Computed values

Crystal  Symmetry  Functional  Partial DOS of Pd 4d states at E_F per eV and Pd atom  Partial DOS of Pt 5d states at E_F per eV and Pt atom
MgPdPt14  P4/mmm  DFT-r2SCAN  1.58  1.49